First-principles data

## Ga₁₆Pt₉Ba₂ in Immm, #71
r²SCAN results
average Bader charge of Ba: 1.26 e
average Bader charge of Pt: -1.28 e
average Bader charge of Ga: 0.56 e

## ZrLiCsBr₆ in P3̄1c, #163
r²SCAN+rVV10 results
average Bader charge of Cs: 0.88 e
average Bader charge of Li: 0.91 e
average Bader charge of Zr: 2.30 e
average Bader charge of Br: -0.68 e

## Ir₂LaO₆ in P3̄1m, #162
r²SCAN results
average Bader charge of La: 2.28 e
average Bader charge of Ir: 1.91 e
average Bader charge of O: -1.02 e

## PuPtBaO₆ in P3̄1c, #163
r²SCAN results
average Bader charge of Ba: 1.70 e
average Bader charge of Pt: 1.62 e
average Bader charge of Pu: 2.62 e
average Bader charge of O: -0.99 e

## AcRb₂F₆ in Immm, #71
r²SCAN results
average Bader charge of Rb: 0.92 e
average Bader charge of Ac: 2.52 e
average Bader charge of F: -0.73 e

## PbSiSe₃ in C2/m, #12
r²SCAN+rVV10 results
average Bader charge of Pb: 0.97 e
average Bader charge of Si: 2.22 e
average Bader charge of Se: -1.07 e

## In₃AgBa in I4mm, #107
r²SCAN results
average Bader charge of Ba: 1.26 e
average Bader charge of Ag: -0.66 e
average Bader charge of In: -0.20 e

## huntite-type TmAl₃B₄O₁₂
r²SCAN results
average Bader charge of Tm: 2.29 e
average Bader charge of Al: 2.61 e
average Bader charge of B: 2.43 e
average Bader charge of O: -1.65 e

## C17H11N3 in P-1
r²SCAN+rVV10 results
average Bader charge of C: 0.18 e
average Bader charge of H: 0.07 e
average Bader charge of N: -1.28 e

## K4La3PuTe8 in R-3m
r²SCAN+rVV10 results
average Bader charge of K: 0.80 e
average Bader charge of La: 1.76 e
average Bader charge of Pu: 1.64 e
average Bader charge of Te: -1.26 e

## Sr5YZn6 in Cmmm
r²SCAN results
average Bader charge of Sr: 1.23 e
average Bader charge of Y: 1.44 e
average Bader charge of Zn: -1.26 e

## Cu₃NiSr₂As₄ in P4̄m2, #115
r²SCAN results
average Bader charge of Sr: 1.40 e
average Bader charge of Ni: -0.02 e
average Bader charge of Cu: 0.05 e
average Bader charge of As: -0.73 e

## Ga₃Mg₅ in I4/mcm, #140
r²SCAN results
average Bader charge of Mg: 1.44 e
average Bader charge of Ga: -2.40 e

## Rb6At2Cl3 in C2/m
r²SCAN+rVV10 results
average Bader charge of Rb: 0.79 e
average Bader charge of At: -0.83 e
average Bader charge of Cl: -0.88 e

## Pt2AgSn in P4/mmm
r²SCAN results
average Bader charge of Pt: -0.57 e
average Bader charge of Ag: 0.16 e
average Bader charge of Sn: 0.98 e

## Ir₂ScSiB in I4mm, #107
r²SCAN results
average Bader charge of Sc: 1.68 e
average Bader charge of Ir: -1.26 e
average Bader charge of Si: 1.10 e
average Bader charge of B: -0.25 e

## LiAuSe in Fddd
r²SCAN results
average Bader charge of Li: 0.90 e
average Bader charge of Au: -0.08 e
average Bader charge of Se: -0.82 e

## RuScLaGe₂ in I4̄m2, #119
r²SCAN results
average Bader charge of La: 1.47 e
average Bader charge of Sc: 1.51 e
average Bader charge of Ru: -0.92 e
average Bader charge of Ge: -1.03 e

## PdTlKBr₄ in Pmmm, #47
r²SCAN+rVV10 results
average Bader charge of K: 0.85 e
average Bader charge of Tl: 0.70 e
average Bader charge of Pd: 0.45 e
average Bader charge of Br: -0.50 e

## Ba2ScTaS6 in P21/c
r²SCAN results
average Bader charge of Ba: 1.53 e
average Bader charge of Sc: 1.87 e
average Bader charge of Ta: 2.28 e
average Bader charge of S: -1.20 e

## Ag₂Y₆N in P2₁/c, #14
r²SCAN results
average Bader charge of Y: 1.36 e
average Bader charge of Ag: -2.71 e
average Bader charge of N: -2.08 e

## Pt₈Ni₄Y in I4/mmm, #139
r²SCAN results
average Bader charge of Y: 1.93 e
average Bader charge of Ni: 0.36 e
average Bader charge of Pt: -0.42 e

## TiZrPb₂O₆ in Pm, #6
r²SCAN results
average Bader charge of Pb: 1.40 e
average Bader charge of Zr: 2.64 e
average Bader charge of Ti: 2.31 e
average Bader charge of O: -1.29 e

## C₅H₁₁NNiO₇S in P2₁, #4
r²SCAN+rVV10 results
average Bader charge of N: -1.10 e
average Bader charge of H: 0.42 e
average Bader charge of Ni: 1.34 e
average Bader charge of C: 0.78 e
average Bader charge of O: -1.26 e
average Bader charge of S: 0.02 e